Simulation summary

At the r2SCAN+rVV10 level, Ca-substituted polar orthorhombic ZrO2 with Ca on 3.12% of cation sites and 1.56% of the O sites vacant to compensate it (+2% biaxial strain relative to the polar phase's (001) plane, lowest-energy orientation for this phase, one Zr31CaO63 SQS cell) shows a mean Bader charge of Ca of 1.58 e, a mean Bader charge of Zr of 2.69 e and a mean Bader charge of O of -1.35 e.

According to r2SCAN+rVV10, Ca-substituted polar orthorhombic Hf0.5Zr0.5O2 with Ca on 3.12% of cation sites and 1.56% of the O sites vacant to compensate it ((111) film, equibiaxial strain -2%, one SQS realization, cell contents Zr16Hf15CaO63) has a mean Bader charge of Ca of 1.57 e, a mean Bader charge of Hf of 2.72 e, a mean Bader charge of Zr of 2.68 e and a mean Bader charge of O of -1.35 e.

According to r2SCAN+rVV10, Ca-doped tetragonal (P42/nmc) HfO2 with Ca on 3.12% of cation sites and compensating vacancies on 1.56% of O sites (-2% biaxial strain relative to the polar phase's (111) plane, lowest-energy orientation for this phase, one Hf31CaO63 SQS cell) (remark: the tetragonal cell is distorted, and is tetragonal only on average) has a mean Bader charge of Ca of 1.58 e, a mean Bader charge of Hf of 2.72 e and a mean Bader charge of O of -1.37 e.